GdCrS3 (Pnma) by DFT (PBE) -> magnetic moment 0.80 μB per atom
Cs4ThO4 (C2/m) by r2SCAN+rVV10 -> atomic volume 24.9 Å^3/atom
CuMn2F6 (P2), element: Cu by r2SCAN+U+V (U and V by linear response) -> largest atomic magnetic moment from r²SCAN+U+V 4.31 Bohr magnetons
Gd₄Co₃Al₅ (R3̄m, rhombohedral) by DFT (r2SCAN) -> magnetic moment 0.00 μB per atom